At the rev-vdW-DF2 level, rhombohedral ordered Si2.5Ge0.5C2 (R3m) shows a D(E) averaged from about 0.2 eV below to about 0.2 eV above E_F of 0.219 states/eV per atom.
At the PBE+U level, V2O3F (C2/m) shows a ΔH_f of -2.67 eV/atom.
According to SCAN, tetragonal hafnium zirconium oxide (Hf2ZrO6) (I4/mmm) (at 8 GPa) has a calculated band gap E_g of 4.18 eV.
According to revPBE, tetragonal HfO2 has a ΔH_f of -3.23 eV/atom. When HfO2 (phase not stated) is measured, the formation enthalpy is -271.5 kcal/mol, or -3.924 eV/atom (298 K).